First-principles data

DFT-r2SCAN gives Ba4TeSI2 (P2/m) (remark: without LO-TO splitting) a highest zone-center phonon frequency of 186 cm⁻¹.

SevenNet-l3i5 (machine-learned potential) predicts that MnZnP2O7 (C2) (remark: without LO-TO splitting) has a highest zone-center phonon frequency of 1046 cm⁻¹.

rVV10 predicts that InSbSe3 (Cmc21) (+1.5% uniaxial strain parallel to [100]) (remark: without LO-TO splitting) has a highest zone-center phonon frequency of 202 cm⁻¹.

DFT-PBEsol gives tantalum tungsten germanide (Ta2W3Ge) (R-3m) (remark: without LO-TO splitting) a highest zone-center phonon frequency of 353 cm⁻¹.

DFT (LDA) gives InGa3PSb2As (Pmm2) (-2% uniaxial strain along [001]) (remark: without LO-TO splitting) a highest zone-center phonon frequency of 318 cm⁻¹.

PET-MAD-S 1.6 (machine-learned potential) predicts that titanium vanadium palladium silicide (TiVPd2Si4) (P4/mmm) (remark: without LO-TO splitting) has a highest zone-center phonon frequency of 335 cm⁻¹.

rVV10 gives LaHBrI (R3m) (remark: without LO-TO splitting) a highest zone-center phonon frequency of 931 cm⁻¹.

DFT-HSE06 gives Sn2Ge4SiC (Fmm2) (+1.6% uniaxial strain along [001]) (remark: without LO-TO splitting) a highest zone-center phonon frequency of 569 cm⁻¹.

DFT-r2SCAN gives Pb2SSe (C2/m) (-3% biaxial strain in the (001) plane, other dimensions held) (remark: without LO-TO splitting) a highest zone-center phonon frequency of 229 cm⁻¹.

DFT-PBEsol predicts that NaBaYWO6 (F-43m) (remark: without LO-TO splitting) has a highest zone-center phonon frequency of 876 cm⁻¹.

DFT-PBEsol predicts that L10 NiFe (biaxially strained by +0.5% in the (110) plane) (remark: without LO-TO splitting) has a highest zone-center phonon frequency of 298 cm⁻¹.

DFT-r2SCAN predicts that tin silicide (SnSi3) (Cm) (constrained to the GeSi3 lattice) (remark: without LO-TO splitting) has a highest zone-center phonon frequency of 568 cm⁻¹.

DFT-PBEsol gives intermetallic ZrTi2Ru3 (P4/mmm) (remark: without LO-TO splitting) a highest zone-center phonon frequency of 345 cm⁻¹.

PET-OMat-S (machine-learned potential) gives silver vanadium telluride (Ag3VTe4) (P-43m) (biaxially strained by +1% in the (110) plane) (remark: without LO-TO splitting) a highest zone-center phonon frequency of 256 cm⁻¹.

DFT-PBEsol gives InGaBAlP4 (Pm) (-3.6% uniaxial strain parallel to [001]) (remark: without LO-TO splitting) a highest zone-center phonon frequency of 657 cm⁻¹.

DFT-PBEsol gives Si3Ge4 (R-3m) (remark: without LO-TO splitting) a highest zone-center phonon frequency of 466 cm⁻¹.

DFT-PBEsol gives lead hafnium oxide (Pb2HfO4) (P42/mbc) (remark: without LO-TO splitting) a highest zone-center phonon frequency of 637 cm⁻¹.

DFT-HSE06 predicts that GaAl3As3Sb (P3m1) (+2.4% biaxial strain in the (0001) plane) (remark: without LO-TO splitting) has a highest zone-center phonon frequency of 368 cm⁻¹.

DFT-PBEsol predicts that cesium lithium selenide (CsLiSe) (P-6m2) (remark: without LO-TO splitting) has a highest zone-center phonon frequency of 331 cm⁻¹.

DFT-PBEsol gives PbSi3CGe3 (Pmm2) (biaxially strained by +1.2% in the (100) plane) (remark: without LO-TO splitting) a highest zone-center phonon frequency of 727 cm⁻¹.

DFT-PBEsol gives InB3P3Sb (R3m) (remark: without LO-TO splitting) a highest zone-center phonon frequency of 738 cm⁻¹.

DFT-HSE06 gives sodium rhodium telluride (NaRhTe2) (R-3m) (remark: without LO-TO splitting) a highest zone-center phonon frequency of 212 cm⁻¹.

SevenNet-0 (machine-learned potential) gives hafnium palladium silicide (Hf2PdSi2) (Immm) (remark: without LO-TO splitting) a highest zone-center phonon frequency of 432 cm⁻¹.

DFT-PBEsol predicts that barium molybdenum bismuth oxide (BaMoBiO6) (P312) (remark: without LO-TO splitting) has a highest zone-center phonon frequency of 693 cm⁻¹.

SG4 gives intermetallic LaHfIr2 (P4/mmm) (remark: without LO-TO splitting) a highest zone-center phonon frequency of 177 cm⁻¹.

DFT-PBEsol gives CuIn2AsTe2 (I-4m2) (remark: without LO-TO splitting) a highest zone-center phonon frequency of 209 cm⁻¹.

DFT-r2SCAN gives Al4NAs3 (Amm2) (remark: without LO-TO splitting) a highest zone-center phonon frequency of 555 cm⁻¹.

DFT-PBEsol gives GeRu2O6 (P-31m) (remark: without LO-TO splitting) a highest zone-center phonon frequency of 751 cm⁻¹.

DFT-PBEsol gives WRh2 (Cmcm) (remark: without LO-TO splitting) a highest zone-center phonon frequency of 246 cm⁻¹.

DFT-HSE06 predicts that L12 TiAl3 (Pm-3m) (-0.5% uniaxial strain along [110]) (remark: without LO-TO splitting) has a highest zone-center phonon frequency of 357 cm⁻¹.

r2SCAN+D3(BJ) gives Ga2Se2S (Cm) (remark: without LO-TO splitting) a highest zone-center phonon frequency of 355 cm⁻¹.

r2SCAN+D3(BJ) predicts that lithium hafnium chloride (Li2HfCl6) (R-3) (-2% uniaxial strain parallel to [11-20]) (remark: without LO-TO splitting) has a highest zone-center phonon frequency of 339 cm⁻¹.